Computed values

| Formula | Symmetry | System | Theory | Remark | Result |
|---|---|---|---|---|---|
| SnSeO | P31 | -1% biaxial strain in the (0001) plane | r2SCAN | - | volume 25.0 A^3/atom |
| tetragonal Ti2RuNiBi2 | #122 | on the lattice of Zr2RuNiBi2 | LC-ωPBE | - | second-order elastic constant C33 190.9 GPa; second-order elastic constant C44 47.18 GPa; VRH Poisson's ratio 0.293; isotropic aggregate VP 4.305 km/s; polycrystalline transverse sound velocity 2.329 km/s; Debye temperature derived from elastic moduli 284.4 K |
| In2O3 | Pbcn | - | r2SCAN | doubtful | direction-averaged hole mass mh (harmonic mean) 1.997 m_e |
| Sc5RhAu4 | P4/mmm | - | vdW-DF-C09 | - | theoretical energy gap 0.00 eV |